Calculated properties

According to RPA@r2SCAN, VGa (Cmmm) has a ΔH<sub>f</sub> of -0.26 eV per atom. At the r2SCAN level, Si5Ge3 (P-43m) shows a ΔH<sub>f</sub> of 0.01 eV per atom. According to LDA, orthorhombic GaAl<sub>3</sub>N<sub>3</sub>As (Amm2, orthorhombic) (remark: doubtful: it includes the strain energy of another functional's geometry) has a ΔH<sub>f</sub> of -1.01 eV per atom. According to PBEsol, VMn2 (I4/mmm) has a ΔH<sub>f</sub> of -0.14 eV per atom. At the BLYP level, rhombohedral Pb<sub>3</sub>Sn<sub>2</sub>Se<sub>2</sub>Te<sub>3</sub> (R3m, rhombohedral) (remark: doubtful: it includes the strain energy of another functional's geometry) shows a ΔH<sub>f</sub> of -0.46 eV per atom. At the rev-vdW-DF2 level, hexagonal SrPdSb (P-6m2, hexagonal) shows a ΔH<sub>f</sub> of -0.86 eV per atom. According to r2SCAN-L, orthorhombic Cu<sub>2</sub>SiSe<sub>3</sub> (Imm2, orthorhombic) (remark: doubtful: it includes the strain energy of another functional's geometry) has a ΔH<sub>f</sub> of -0.29 eV per atom. According to GAM, rhombohedral CaZrP<sub>2</sub> (R-3m, rhombohedral) has a ΔH<sub>f</sub> of -0.74 eV per atom. At the r2SCAN level, orthorhombic ordered Al<sub>0.5</sub>In<sub>0.5</sub>Sc (Pmmm, orthorhombic) shows a ΔH<sub>f</sub> of -0.51 eV per atom. According to rVV10, tetragonal BaAl<sub>2</sub>PtAu (I4mm, tetragonal) has a ΔH<sub>f</sub> of -0.80 eV per atom. According to PBEsol, tetragonal Ba<sub>3</sub>STe<sub>2</sub> (I4/mmm, tetragonal) has a ΔH<sub>f</sub> of -1.85 eV per atom. According to MACE-MPA-0 (machine-learned potential), monoclinic Pt<sub>5</sub>Ga (C2/m, monoclinic) has a ΔH<sub>f</sub> of -0.26 eV per atom. According to SCAN+rVV10, tetragonal Pd<sub>2</sub>AuIn (P4/mmm, tetragonal) has a ΔH<sub>f</sub> of -0.49 eV per atom. At the r2SCAN level, HfZrSnC (P-3m1) shows a ΔH<sub>f</sub> of -0.89 eV per atom. According to vdW-DF3-opt2, Ga5As4Sb (R3m) (remark: doubtful: it includes the strain energy of another functional's geometry) has a ΔH<sub>f</sub> of -0.27 eV per atom. According to HSE06, hexagonal VPdGe (P-62m, hexagonal) (remark: not the ground state; doubtful: it includes the strain energy of another functional's geometry) has a ΔH<sub>f</sub> of -0.58 eV per atom. According to r2SCAN+SOC, tetragonal ZrTi<sub>5</sub>Zn<sub>2</sub>In<sub>4</sub> (I4mm, tetragonal) has a ΔH<sub>f</sub> of -0.26 eV per atom. According to r2SCAN, trigonal BaZrN<sub>2</sub>O<sub>8</sub> (P-3m1, trigonal) has a ΔH<sub>f</sub> of -1.37 eV per atom. According to r2SCAN+D3(BJ), trigonal TiPtS<sub>2</sub>Se<sub>2</sub> (P3m1, trigonal) has a ΔH<sub>f</sub> of -0.95 eV per atom. At the optB88-vdW level, orthorhombic CaZn<sub>2</sub>SiGe (Cmcm, orthorhombic) (remark: doubtful: it includes the strain energy of another functional's geometry) shows a ΔH<sub>f</sub> of -0.31 eV per atom. At the LDA level, Y6AlGaC2 (Fm-3m) shows a ΔH<sub>f</sub> of -0.49 eV per atom. According to HSE06, K2SnSTe2 (P3m1) has a ΔH<sub>f</sub> of -0.58 eV per atom. At the r2SCAN level, rhombohedral SnSi<sub>3</sub>CGe<sub>3</sub> (R3m, rhombohedral) shows a ΔH<sub>f</sub> of 0.19 eV per atom. According to PBEsol, tetragonal PtNiSi<sub>2</sub> (P4mm, tetragonal) has a ΔH<sub>f</sub> of -0.57 eV per atom. At the MACE-MPA-0 (machine-learned potential) level, tetragonal MoPd<sub>3</sub>Zn<sub>2</sub> (P4/mmm, tetragonal) shows a ΔH<sub>f</sub> of -0.36 eV per atom. According to MS-B86bl, monoclinic CdBiS<sub>2</sub>Br (C2/m, monoclinic) has a ΔH<sub>f</sub> of -0.47 eV per atom. At the TM level, tetragonal La<sub>2</sub>ScSnN (P4/mmm, tetragonal) shows a ΔH<sub>f</sub> of -1.09 eV per atom. According to r2SCAN+rVV10, tetragonal TaW<sub>3</sub> (P4/mmm, tetragonal) has a ΔH<sub>f</sub> of -0.09 eV per atom. According to PBEsol, HfZn2 (P6/mmm) has a ΔH<sub>f</sub> of -0.25 eV per atom. According to LDA, monoclinic Al<sub>4</sub>Se<sub>3</sub>S<sub>2</sub> (C2/m, monoclinic) has a ΔH<sub>f</sub> of -0.84 eV per atom. According to PBEsol, tetragonal NbVCl<sub>6</sub> (I4/mmm, tetragonal) (remark: not the ground state) has a ΔH<sub>f</sub> of -1.14 eV per atom. At the r2SCAN level, monoclinic Au<sub>2</sub>CdSiSe<sub>3</sub>Te (Cm, monoclinic) shows a ΔH<sub>f</sub> of -0.25 eV per atom.